DFT results

With HSE06-D3(BJ)//r²SCAN+rVV10, we obtain for the etch step (*Si)2(*SiF)SnF + HF(g) → (*Si)(*SiF)SnF2 + *SiH (HF breaking the Sn-Si back bond; Sn in place of the reacting Si atom) on Si(100)-(2×1), with one F on each dimer atom (1.18 nm² cell) (remark: its k-points omit Γ, so the gap may be too wide) a calculated gap of the thin slab with its surface states (before the step) of 1.84 eV, a highest occupied level of the slab (before the step, relative to vacuum) of -7.20 eV, a lowest unoccupied level of the slab (before the step, relative to vacuum) of -5.36 eV, a calculated gap of the thin slab with its surface states (at the transition state) of 1.76 eV and a calculated gap of the thin slab with its surface states (with the products adsorbed) of 1.96 eV.

Calculations on the reaction O-H* + InMe3 → O-InMe2* + CH4 (first ligand exchange) on amorphous SiO2 with 4.1 OH per nm² (1.45 nm² cell) with r²SCAN+rVV10 (remark: one patch of a glass that a learned potential made) yield a calculated gap of the thin slab with its surface states (before the step) of 6.20 eV, a calculated gap of the thin slab with its surface states (at the transition state) of 4.67 eV and a calculated gap of the thin slab with its surface states (after the step, with any gaseous product gone) of 5.24 eV.